| Crystal | Space group | System | Method | Remark | Result | measured |
|---|---|---|---|---|---|---|
| monoclinic Nb2O5 | P2_1/m, #11 | 2D form, 1L | PBE+D3(BJ) | - | mean distance to the nearest neighbour 1.826 Å; height between the outermost atoms 7.601 Å; lattice constant a 3.797 Å; lattice constant b 6.661 Å | - |
| rhombohedral PdNi | R-3m, #166 | indium-on-palladium substitution (In_Pd), 12.5% In substitution | GGA-PBE | - | density of states within about 0.4 eV of the Fermi level 1.321 states/eV per atom; spin polarisation near the Fermi level -56.62 %; largest spin moment on one atom 0.745 μB | - |
| rhombohedral ScGaAl2Se6 | R3, #146 | neutral gallium-on-aluminum antisite (Ga_Al) (site 1 of 2), 40-atom simulation cell, with respect to the elemental phases | DFT-LDA | doubtful: it includes the strain energy of another functional's geometry | defect formation energy 1.03 eV | - |
| monoclinic Sb4SSe2Te3 | Cm, #8 | 2D form, 2 ML | r2SCAN+D3(BJ) | - | cleavage energy 0.31 J/m² | - |
| In | Im-3m | (111) surface, 6.6 Å film | GGA-PBEsol | doubtful | density of states within about 0.2 eV of the Fermi level 0.557 states/eV per atom | - |
| rhombohedral YInCl2 | R3m, #160 | - | DFT-LDA | - | density of states within about 0.2 eV of the Fermi level 1.019 states/eV per atom; mean Fermi velocity 1.684 10⁵ m/s | - |
| TaNb2N3 | Amm2 | (010) surface, 7.4 Å film | rev-vdW-DF2 | doubtful: it includes the strain energy of another functional's geometry | surface energy 3.39 J/m² | - |
| rhombohedral Sb2Te3 | - | phosphorus-on-tellurium substitution (P_Te) (6-fold site), 1 out of 21 | PBE+D3(BJ) | - | substitution energy 0.88 eV | - |
| 2H-MoS2 | P63/mmc | W substituting for Mo, under +1.5% of biaxial strain in the (0001) plane, 1 in 8 | PBE0 | - | calculated widest gap near the Fermi level 2.012 eV; calculated gap between filled and empty levels 2.012 eV | - |
| trigonal AgCu2 | P-3m1, #164 | - | r²SCAN | doubtful | density of states within about 0.4 eV of the Fermi level 0.285 states/eV per atom | - |
| monoclinic Cu2WS2Se2 | P2, #3 | - | PET-OMat-S+D3(BJ) (machine-learned potential) | - | volume 21.8 Å³ per atom | - |
| orthorhombic Ti2ZnSi | Pmmm, #47 | - | GGA-PBE | doubtful | mean Fermi velocity 3.002 10⁵ m/s | - |
| trigonal InAuSb2 | P3m1, #156 | neutral antimony-on-indium antisite (Sb_In), 36-atom simulation cell, with respect to the elemental phases | PET-OMat-S (machine-learned potential) | - | defect formation energy -0.14 eV | - |
| trigonal Ca2MgNi3H9 | P-3m1, #164 | - | DFT-LDA | doubtful: it includes the strain energy of another functional's geometry | energy of mixing from CaNiH3 and MgNiH3 in the R-3m structure -0.680 meV/atom | - |
| monoclinic In3Al2GaP3As3 | Cm, #8 | (010) slab, 6.1 Å slab | DFT-LDA | - | ionization potential 5.33 eV | - |
| GeSb2Se2Te2 | - | neutral antimony-on-germanium antisite (Sb_Ge) in a sheet, 28 atoms/cell | optB88-vdW | doubtful | work function 5.21 eV | - |
| rhombohedral Ga2PAs | R3m, #160 | - | GGA-PBE | - | lattice constant a 3.978 Å; lattice constant c 38.97 Å | - |
| In2AlAsSb2 | P3m1 | (11-20) surface, 9.0 Å film | GGA-PBE | - | mean distance to the nearest neighbour 2.679 Å; distance between the film's outermost nuclei 7.784 Å; shortest distance between two atoms 2.494 Å | - |
| L10 NiCu | - | - | DFT-LDA | doubtful | density of states within about 0.2 eV of the Fermi level 1.071 states/eV per atom | - |
| trigonal WMoSSe3 | P3m1, #156 | neutral selenium-on-tungsten antisite (Se_W), 24-atom simulation cell, with respect to the elemental phases | r2SCAN+rVV10 | doubtful: it includes the strain energy of another functional's geometry | defect formation energy 5.74 eV | - |
| rhombohedral YIn2AlO6 | R3, #146 | - | GGA-PBE | doubtful: it includes the strain energy of another functional's geometry | energy of formation -2.33 eV per atom | - |
| rhombohedral Fe2Ni3 | R-3m, #166 | - | EAM (force field) | - | bulk modulus 231 GPa | - |
| trigonal Rb2HfF6 | P-3m1, #164 | - | HSE | - | calculated band gap 9.25 eV | - |
| In3Al2P3As2 | Cm | - | HSE06@PBE | - | calculated band gap 1.68 eV | - |
| orthorhombic In2AlN3 | Cmc2_1, #36 | (100) slab, 10.3 Å slab | DFT-LDA | doubtful: it includes the strain energy of another functional's geometry | surface energy 1.78 J/m² | - |
| trigonal InAlN2 | P3m1, #156 | (11-20) slab, 6.7 Å slab | PBE+D3 | - | electron affinity 4.31 eV | - |
| monoclinic InTaS2Se2 | Pm, #6 | - | HSE | - | calculated smallest direct gap 0.735 eV | - |
| Al2PN | P-4m2 | - | PET-OMAD-S (machine-learned potential) | - | volume 14.8 Å³ per atom | - |
| PbSe | Cmcm | Te substituting for Se, 1 in 12 | HSE06@PBE | - | calculated widest gap near the Fermi level 1.142 eV; calculated gap between filled and empty levels 1.142 eV | undoped PbSe (halite, Fm-3m): band gap 0.26 eV (298 K) |
| Ga5AlN6 | P31m | neutral Al interstitial, 36-atom cell | SCAN | - | calculated widest gap near the Fermi level 1.062 eV; calculated gap between filled and empty levels 0.000 eV | - |
| tetragonal Al2SbAs | P-4m2, #115 | phosphorus-on-arsenic substitution (P_As), 1 out of 8 | PBE+D3(BJ) | doubtful: it includes the strain energy of another functional's geometry | substitution energy -0.18 eV | - |
| tetragonal FeCoNi | I4mm, #107 | (100) slab, 6.1 Å slab | BLYP | - | work function 3.75 eV | - |